compound	symmetry	case	functional	remark	result
CsO3Br	R3m, rhombohedral	(11-20) face, 12.9 Å film	r2SCAN+D4	-	surface energy 0.27 J m⁻²
HfZr5NbN7	R3m, rhombohedral	neutral zirconium-site vacancy (V_Zr) (site 2 of 5), 42-atom cell	r2SCAN	-	density of states within about 0.4 eV of the Fermi energy 0.295 states/eV per atom
In2AlSb3	Imm2	(010) surface, 20.3 Å film	HSE06	-	mean nearest-neighbour (NN) spacing 2.727 Å; vertical distance between the film's topmost and bottommost nuclei 18.52 Å; shortest interatomic distance 2.665 Å
In6GaNAs6	Cm, monoclinic	neutral indium-site vacancy (V_In) (site 5 of 6), 42-atom cell	HSE06	doubtful: the moment doesn't fit the electron count, so bands are partly filled on this k-mesh	calculated occupied-unoccupied gap 0.000 eV; total magnetization of the cell 1.494 μB; largest single-site spin moment (m_max) 0.128 μB
Ir3S2Te4	C2/m, monoclinic	-	SevenNet-l3i5 (machine-learned potential)	-	volume 22.4 Å3/atom
D03-ordered Fe3Al	-	chromium replacing aluminum (Cr_Al), 1 in 8	r2SCAN	doubtful	density of states within about 0.4 eV of the Fermi energy 0.744 states/eV per atom; spin polarisation of the electronic states near the Fermi level -49.27 %; total magnetization of the cell 57.21 μB; largest single-site spin moment (m_max) 2.685 μB
Ba4Mg3Zn	P4/mmm	In substituting for Zn, 1 in 4	HISS	-	density of states within about 0.4 eV of the Fermi energy 0.782 states/eV per atom
PtSTe	C2/m, monoclinic	neutral sulfur antisite on the tellurium site (S_Te), 36-atom cell, from the pure elements	SOGGA11	doubtful: it includes the strain energy of another functional's geometry	formation energy E_f 0.58 eV
Pd2Ni	Immm, orthorhombic	-	HISS	-	calculated electronic band gap 0.00 eV
Ni3Cu	C2/m	(010) surface, 7.4 Å film	r2SCAN	-	surface energy 2.34 J m⁻²
MoB	-	(100) film, about 8 Å thick, with Ta for the outermost Mo	optB86b-vdW	-	workfunction 4.77 eV
TaNbW4	P-3m1, trigonal	-	PBEsol	-	elastic stiffness constant C33 418.3 GPa; elastic stiffness constant C44 132.2 GPa; Hill-averaged Poisson ratio 0.311; longitudinal sound speed in the polycrystalline material 5.054 km s⁻¹; polycrystalline shear wave velocity 2.648 km s⁻¹; Debye characteristic temperature from elastic data 348.5 K
CdSn4Se5	-	(001) film, about 15 Å thick ({100} on the underlying cubic axes), with Te for the outermost Se	PBEsol	-	calculated electronic band gap 0.00 eV
Sr3SSe2	P-3m1, trigonal	-	PBEsol	-	elastic stiffness constant C13 32.57 GPa; elastic stiffness constant C33 78.33 GPa; elastic stiffness constant C44 39.53 GPa; Hill-averaged Poisson ratio 0.235; longitudinal sound speed in the polycrystalline material 4.511 km s⁻¹; polycrystalline shear wave velocity 2.656 km s⁻¹
GaAlN2	Cm, monoclinic	(010) face, 4.7 Å film	r2SCAN	-	surface energy 2.34 J m⁻²
Cu2InAlS2Se2	C2, monoclinic	neutral aluminum-site vacancy (V_Al), 32-atom cell, from the pure elements	LDA	doubtful: it includes the strain energy of another functional's geometry	formation energy E_f 3.79 eV
CrN2	P63/mmc, hexagonal	neutral interstitial oxygen atom (O_i), 54-atom cell, N-rich	r2SCAN	doubtful	formation energy E_f 5.44 eV
ScHfPd6	P63/mmc	neutral Hf vacancy, 32-atom cell, from the pure elements	PET-OMat-S (machine-learned potential)	-	formation energy E_f 4.90 eV
CaPtSi	Pnma, orthorhombic	(010) face, 6.5 Å film	PBEsol	-	density of states within about 0.2 eV of the Fermi energy 0.475 states/eV per atom
V7Sn	I4/mmm	-	PBEsol	-	density of states within about 0.4 eV of the Fermi energy 1.204 states/eV per atom
YScCu2Ga2	P-3m1, trigonal	-	PET-MAD-S 1.6 (machine-learned potential)	-	lowest Γ-point phonon frequency excluding acoustic modes (imaginary reported as negative) 78.62 1/cm
SrCaRu2Pb4O12	P-1, triclinic	-	SevenNet-l3i5 (machine-learned potential)	-	E_form -1.39 eV atom⁻¹
RhPd3Te6	R3, rhombohedral	neutral interstitial hydrogen atom (H_i), 30-atom cell, from the pure elements	AM05	doubtful: it includes the strain energy of another functional's geometry	formation energy E_f 0.41 eV
Fe3Pd5	P4/mmm, tetragonal	(110) face, 5.7 Å film	HSE06	doubtful	spin polarisation of the electronic states near the Fermi level -36.42 %